Within hybrid DFT (HSE06), Zn2BaSb2 (P-3m1) is found to have a theoretical least direct gap of 0.28 eV.
Within Boltzmann equation in PET-MAD, on a structure that the potential relaxed and DFT didn't, InLaCa2Te4 (I4/mmm) (temperature: 300) is found to have a share of the lattice thermal conductivity that is tunnelling between modes at 300 K by the Boltzmann equation in a learned potential of 5.93 %, a share of the heat-carrying phonons' scattering that is by four-phonon collisions at 300 K by the Boltzmann equation in a learned potential of 15.9 %, a free path beyond which half of the heat is carried at 300 K by the Boltzmann equation in a learned potential of 13.8 nm, a lattice thermal conductivity along a at 300 K by the Boltzmann equation in a learned potential of 3.20 W/(m K), a lattice thermal conductivity along b at 300 K by the Boltzmann equation in a learned potential of 3.20 W/(m K) and a lattice thermal conductivity along c at 300 K by the Boltzmann equation in a learned potential of 2.32 W/(m K).
Within hybrid DFT (HSE06), Li3PoF (Pm-3m) is found to have a theoretical band gap of 3.11 eV.
Within r²SCAN, from the Fermi surface, Sc3MgN4 (Pm-3m) is found to have a mean plasma frequency of 3.19 eV.
Experimentally, SnIn3 (I4/mmm) has a band gap of 0 eV (a metal, no gap). Within DFT (r2SCAN), SnIn3 (Pm-3m) is found to have a theoretical band gap of 0.00 eV.
Mo3O6F2 (P2/m) (no spin) was studied in DFT (r2SCAN), where its density equals 4.67 g/cm³, its cohesive energy equals 5.41 eV/atom and its states at Fermi level equals 0.289 per eV per atom.
WTaTi2N4 (P-6m2) was studied in DFT (r2SCAN), where its volume equals 10.1 Å³/atom.
BiY2O (111) (P4/nmm) was studied in DFT (r2SCAN), where its surface energy equals 0.86 J/m2.